Simulation summary

Calculations on Al-site Ge (GeAl) in Al₂SiTe (I4̄2d) (1 out of 16) with TASK (remark: doubtful) yield a calculated widest gap near the Fermi level of 1.019 eV.
With r²SCAN, we obtain for a neutral Sb vacancy (site 1 of 3) in Sr2CaPd3Sb4 (P-4m2) (30-atom cell) a density of states within about 0.4 eV of the Fermi level of 0.427 states/eV per atom.